[DFT-LDA] 1T-vanadium ditelluride, applied [1-100]–[11-20] shear of +4.5%: mean density of states in a window of roughly ±0.2 eV centred on EF = 0.876 states/eV per atom, avg. Fermi velocity vF = 2.451 10⁵ m/s, degree of spin polarisation around EF = 13.04 %, maximum atom-resolved spin moment = 0.735 Bohr magnetons